Computed values

According to transition-state theory on rev-vdW-DF2//r2SCAN+rVV10, the etch step (*O)3SiF + HF(g) + H2O(g) → (*O)2SiF2 + *OH + H2O(g) (HF breaking the Si-O back bond, with H2O as the proton's relay; biaxially strained by +2%) on low-cristobalite SiO2(101) carrying 4.9 single silanol (≡Si–OH) sites per nm² (1.70 nm² slab model) (remark: r2SCAN+rVV10 missed its lab check on barriers; a higher saddle may lie on the way; a lower path may exist) has a common logarithm of the rate coefficient in s⁻¹ for crossing the barrier from the adsorbed state at 25 °C of -8.1, a common logarithm of the rate coefficient in s⁻¹ for crossing the barrier from the adsorbed state at 250 °C of 0.1 and a common logarithm of the rate coefficient in s⁻¹ for crossing the barrier from the adsorbed state at 600 °C of 4.4.